First-principles data

- CdSiNSb(11-20) slab (#156), thickness t = 9.8 Å: LDA E_vac − E_VBM 5.0 eV
- Ga7Pd3 (#229): PBEsol average DOS within approximately ±0.4 eV of the Fermi level 0.246 states/eV per atom
- Sn3SiO8 (#71): r2SCAN volume per atom 11 Å^3/atom
- Nb3V (Pmma), (100) surface, 4.8 Å film: PBEsol specific surface energy 2.5 J/m²
- P2-sodium cobalt oxide(11-20) slab, thickness t = 5.9 Å: PET-OMat-S (machine-learned potential) specific surface energy 1.0 J/m²
- silicon disulfide (SiS2) (#205): HSE06 calculated direct band gap 0.169 eV
- wurtzite SiGe: SCAN (remark: doubtful: it includes the strain energy of another functional's geometry) formation energy from the elements 0.0 eV per atom
- HfZrTi2N4 (Pmmm), neutral N vacancy (next to 2 Hf and 4 Ti), 32-atom cell, from the pure elements: PBEsol formation energy E_f 3.0 eV
- TiZr2HfSi8 (#8), neutral Ti_Zr center, 24-atom host supercell: PBE mean radial displacement of the defect's first coordination shell (positive outward) -0.045 Å, greatest distance moved by any host atom 0.067 Å
- VHf2N3 (#164), Zr_Hf center (site 1 of 2), x_Zr = 25%: MS2 average DOS within approximately ±0.4 eV of the Fermi level 0.464 states/eV per atom
- Sn2Ge3Si3 (P1), Al substituting for Si (site 4 of 6), 1 in 12: PBEsol ΔE_sub 0.1 eV
- Ga2In2PAs3(11-20) slab (#160), thickness t = 10.2 Å: r2SCAN EA 4.1 eV
- ZrHf3O8 (#38): RPBE calculated maximum bandgap in the neighbourhood of the Fermi energy 4.388 eV, calculated occupied-unoccupied gap 4.388 eV
- Ga3PtY(100) slab (#119), thickness t = 4.1 Å: r2SCAN work function 4.2 eV
- W3Mo4 (C2/m), (110) surface, 12.9 Å film: PBEsol specific surface energy 3.5 J/m²
- B2 AlIr(110) slab (#221), thickness t = 8.5 Å: PBE average DOS within approximately ±0.2 eV of the Fermi level 0.410 states/eV per atom
- ZrSiC2(10-10) slab (#186), thickness t = 14.2 Å: PBEsol E_vac − E_VBM 3.2 eV
- Ge2SSe (#11), nanosheet, thickness of 2 layers: LDA energy of cleavage 0.6 J/m²
- TaBiN2S (#187), Si_Bi center, on 1 of 6 sublattice sites: PBEsol average DOS within approximately ±0.4 eV of the Fermi level 0.120 states/eV per atom
- ScGe2NbO8 (I-4), neutral O vacancy (site 1 of 2), 24-atom cell: PBEsol calculated maximum bandgap in the neighbourhood of the Fermi energy 1.476 eV, calculated occupied-unoccupied gap 1.476 eV
- BiSbTa2Se8, sheet: RPBE work function 5.3 eV
- coesite (silica), Ga_Si center (site 2 of 2), on 1 of 8 sublattice sites: PBEsol+D3(BJ) total spin magnetic moment of the cell 1 μ_B, largest atomic spin magnetic moment 0.224 μ_B
- rock-salt hafnium nitride: SevenNet-0 (machine-learned potential) longitudinal wave velocity of the polycrystalline aggregate 5.438 km s⁻¹, isotropic aggregate VS 2.610 km s⁻¹, θD^el 385.1 K [measured: Debye temperature = 291 K (NaCl type, 298 K, diffraction, X-ray Debye-Waller factors)]
- CdHgSeTe (R3m), (11-20) surface, 6.7 Å film: HSE06+D3(BJ) calculated energy band gap 1.7 eV
- Sb4Se5S (Pmn21), sheet, 2 layers: MACE-MPA-0+D3(BJ) (machine-learned potential) energy of cleavage 0.5 J/m²
- Au2Pd(001) slab (#139), thickness t = 11.8 Å: PBE specific surface energy 0.9 J/m²
- BiSb3SeTe5, neutral V_Te center (site 2 of 5) in a sheet, 20-atom host supercell: r2SCAN (remark: doubtful) E_vac − E_VBM 4.8 eV
- potassium molybdate (K2MoO4) (#227), neutral V_O center, 28-atom host supercell: r2SCAN mean radial displacement of the defect's first coordination shell (positive outward) 0.284 Å, greatest distance moved by any host atom 0.285 Å
- Cd4SrBaP4 (#12), neutral Cu_i center, relative to the pure elements, supercell of 30 atoms: SevenNet-0 (machine-learned potential) formation energy E_f 0.8 eV
- Si4Ge3C (#215): PBE average DOS within approximately ±0.4 eV of the Fermi level 0.092 states/eV per atom
- gallium oxide (Ga2O3), slab cut parallel to the (100) plane, t ≈ 12 Å, outermost Ga atoms replaced with In: HSE06+D3(BJ) calculated direct band gap 3.746 eV
- TiVMo2O8 (P-1): PBEsol theoretical density 5.537 g/cm^3, avg. NN distance rNN 1.951 Å, a 4.725 Å, b-axis length 5.499 Å, c 5.513 Å, average distance between V and its 6 nearest neighbours 1.948 Å